RPBE//rev-vdW-DF2 predicts that the HCN* → CN* + H* step on the (101) face of Al/Cu-terminated θ-CuAl₂ (remark: not checked against measurements) has a ΔrE for separately adsorbed species of 0.06 eV.
optB88-vdW//rev-vdW-DF2 predicts that N₂O* → N₂* + O* on Ru(0001) with 2.9 trimethylenemethane units per nm² preadsorbed (1.02 nm² cell, tmm: trimethylenemethane) (remark: not checked against measurements) has a ΔrE for separately adsorbed species of -2.59 eV.
optB88-vdW//rev-vdW-DF2 gives the reaction CH3OH* → CH3* + OH* on Rh(111) precovered with 1.3 hfac per nm² (1.57 nm² cell, hfac: hexafluoroacetylacetonate) (remark: not checked against measurements) a ΔrE for separately adsorbed species of 0.13 eV.
r2SCAN+rVV10//rev-vdW-DF2 gives the reaction SiH3CH3* → SiH2CH3* + H* on Si-terminated CoSi2(111) precovered with 16.1 Si per nm² (1.12 nm² cell) (remark: not checked against measurements) a ΔrE for separately adsorbed species of -1.15 eV.
r2SCAN+rVV10//rev-vdW-DF2 predicts that the reaction Al(CH3CH(CH2)CH3)2* + ZrCpCl3* → Al(CH3CH(CH2)CH3)2Cl* + ZrCpCl2* on Al-terminated D023-ZrAl3(110) (remark: this method puts whole depositions too far uphill) has a ΔrE for separately adsorbed species of -0.43 eV.
rev-vdW-DF2//r2SCAN+rVV10 predicts that the etch step *NiBr + *Br → NiBr2(g) (the Ni is an adatom, and takes Br from the terrace) on Ni(111) with 4.8 Br per nm² on its terrace (0.83 nm² cell) (remark: not checked against measurements; another form of the site takes a further ligand with no barrier; the open-shell product is less sure) has a reaction energy to the separated products of 2.57 eV.
rev-vdW-DF2//r2SCAN+rVV10 gives the reaction Al(CH3)2* → AlCH3* + CH3* (decomposition of an adsorbed fragment; the group's CH3 moves to a surface In atom that is bonded to its site, and its Al atom bonds to a surface P atom that is two bonds from its site) at two bonded surface atoms (In-CH3 and P-Al(CH3)2) on InP (110) surface, otherwise clean (1.47 nm² cell) (remark: not checked against measurements; the initial surface has a lower form; the surface rearranged as it relaxed) an energy change of the reaction of 0.25 eV.
rev-vdW-DF2 gives the dissociation of adsorbed CHCHC into adsorbed CHC and CH on the Al-terminated Ni₂Al₃(10-11) surface (remark: not checked against measurements) a ΔrE for separately adsorbed species of -0.34 eV.
rev-vdW-DF2 gives the reaction cyclo[C(CH3)CH2CH2CHCH]* → MeCpH* + H* on Si-terminated HfSi(210) (axes b < c < a) (MeCpH: 1-methylcyclopentadiene) (remark: not checked against measurements) a ΔrE for separately adsorbed species of 0.00 eV.
RPBE//r2SCAN+rVV10 predicts that the reaction O-H* + O-Sn(OMe)3* → (O)2Sn(OMe)2* + MeOH (later ligand exchange; following O-H* + Sn(OMe)4 → O-Sn(OMe)3* + MeOH; the grafted Sn is bonded to one O and one OH of the surface) on hydroxylated rutile SnO₂(110) with 4.7 terminal OH and 4.7 μ-OH per nm² (1.29 nm² cell) (remark: not checked against measurements; sensitive to the slab's thickness; the starting surface has a lower form) has a reaction energy to the separated products of 0.36 eV, a reaction energy to the separated products at the best site found of 0.50 eV, a ΔE_rxn (adsorbed products, before desorption) of 0.28 eV and an energy cost of desorbing the gaseous product from the surface of 0.08 eV.
r2SCAN+rVV10//rev-vdW-DF2 predicts that CCHCHCHCCC(ads) → CCHCHCHC(ads) + C2(ads) on mixed-terminated (Al/Ru) RuAl(110) (remark: not checked against measurements; the slab's lower magnetic state isn't used) has a ΔrE for separately adsorbed species of -0.36 eV.
ωB97M-V//r2SCAN+rVV10 predicts that the reaction CH3* + H* → CH2* + H2(g) (elimination from an adsorbed fragment; the group's H leaves with the other site's H) at the two atoms of one dimer (Si-CH3 and Si-H) on otherwise H-covered 3C-SiC(001)-2×1 (1.52 nm² cell) (remark: not checked against measurements) has a ΔE_rxn (adsorbed products, before desorption) of 3.73 eV.
optB88-vdW//rev-vdW-DF2 predicts that the reaction HCOOH* → HCO* + OH* on Ir(211) precovered with 1.6 (MeCp) per nm² (1.82 nm² cell) (remark: not checked against measurements) has a ΔrE for separately adsorbed species of -0.85 eV.
RPBE//r2SCAN+rVV10 gives the reaction PH2* + H* → PH* + H2(g) (elimination from an adsorbed fragment; the group's H leaves with the other site's H) at two bonded surface atoms (Ge-PH2 and Ge-H) on otherwise H-passivated Si(110) surface (1.25 nm² cell) (remark: not checked against measurements; the path's product lies well above the lowest) a reaction energy to the separated products of 1.82 eV, a reaction energy with the products still adsorbed of 1.83 eV and a ΔE for desorption of the volatile product of -0.01 eV.
rev-vdW-DF2//r2SCAN+rVV10 gives the reaction C(CH3)3* → H* + CH2C(CH3)2(g) (β-hydride elimination; the group's β H atom goes to a surface As atom that is bonded to its site) at two bonded surface atoms (Ga-C(CH3)3 and bare As) on GaAs(111)A-2×2, otherwise clean (1.66 nm² cell) (remark: not checked against measurements) a reaction energy to the separated products of 1.84 eV, a ΔE_rxn (adsorbed products, before desorption) of 1.71 eV and an energy cost of desorbing the gaseous product from the surface of 0.14 eV.
HSE06-D3(BJ)//r2SCAN+rVV10 gives the etch step (*Si)3Si• + IF5(g) → (*Si)3SiF + IF4(g) (the dangling bond taking F from IF5) on Si(111) surface with each topmost Si atom bonded to one H atom (1.15 nm² cell) (remark: not checked against measurements; a state is metallic, and so sensitive to the k-mesh; its electronic state is in doubt) an energy of the adsorbed products relative to the separated reactants of -2.14 eV and an energy required to desorb the volatile reaction product of 0.41 eV.
r2SCAN+rVV10//rev-vdW-DF2 gives the dissociation of adsorbed Ta(CH₃O)₅(NH₂) to adsorbed Ta(CH₃O)₅ and NH₂ on N-terminated ε-TaN(10-11) (remark: this method puts whole depositions too far uphill) a ΔrE for separately adsorbed species of -2.04 eV.
RPBE//r2SCAN+rVV10 gives the etch step (*Ge)GeF3 + F(g) → *Ge• + GeF4(g) (F• breaking the last Ge-Ge back bond; once the site has reacted with 2 F2) on Ge(110), with one F on each top Ge atom (1.36 nm² cell) (remark: not checked against measurements; other bonds change too) an energy of reaction between the separated reactants and the separated products of -4.79 eV, a reaction energy before product desorption, relative to the separated reactants of -4.35 eV and a desorption energy of the gaseous reaction product of -0.44 eV.
r2SCAN on r2SCAN+rVV10 geometries predicts that the reaction Si-H + NH3 → Si-NH2 + H2 of one molecule with one Si-H bond in a-Si:H with C_H = 10 at.% (simulation cell: H₁₂Si₁₀₈) (lowest found in a search over such bonds) (remark: the same calculation in r2SCAN+rVV10 missed its lab check on reaction energies; a learned potential made the glass; some cells of the glass have a lower form) has an overall reaction energy from the separated molecule and glass to the reacted glass and gaseous by-product (negative if exothermic) of -0.36 eV.
rev-vdW-DF2//r2SCAN+rVV10 gives the ligand transfer F* + Al(CH3)3 → CH3* + AlF(CH3)2, which hands CH3 to a top Hf atom (originally bonded to 6 F; already with 1 CH3 in place of as many F) on HfF₄(100) facet (1.52 nm² cell) (remark: not checked against measurements; the product has a lower form) a ΔEr from the lowest-energy bound state found to the separated products of 1.87 eV.
r2SCAN+rVV10//rev-vdW-DF2 gives the reaction SiHCH3* → SiCH3* + H* on Si/Ti-terminated C54-TiSi2(131) (axes a < b < c) (remark: not checked against measurements) a ΔrE for separately adsorbed species of 0.11 eV.
r2SCAN+rVV10 gives the ligand transfer F* + BI3 → I* + BFI2, which hands I to a top Zn atom (originally bonded to 4 F and 1 O) on fluorinated (10-10)-oriented wurtzite ZnO, fluorine areal density 11.9×10¹⁴ cm⁻² (1.34 nm² cell) (remark: not checked against measurements; the product has a lower form; the surface is metastable, as it has a lower form) an energy of reaction between the separated reactants and the separated products of -0.86 eV and a desorption energy of the gaseous reaction product of 0.78 eV.
rev-vdW-DF2//r2SCAN+rVV10 predicts that the etch step (*Br)(*Sb)GaBr2 → the surface without it + GaBr3(g) (GaBr3 leaving; once the site has reacted with 3 Br2) on clean GaSb(110) surface (1.58 nm² cell) (remark: not checked against measurements) has a reaction energy to the separated products, at the best site found of 0.87 eV.
HSE06-D3(BJ)//r2SCAN+rVV10 gives the etch step (*N)SiF3 + Cl2(g) → *NCl + SiClF3(g) (Cl2 breaking the last Si-N back bond; once the site has reacted with 2 HF; the site also has a dative bond) on β-Si₃N₄(0001) (NH₂: 6.0 nm⁻², NH: 6.0 nm⁻²) (1.50 nm² cell) (remark: not checked against measurements; other bonds change too; the reference surface relaxed to a lower form) a net energy change from isolated reactants to isolated products of 0.09 eV.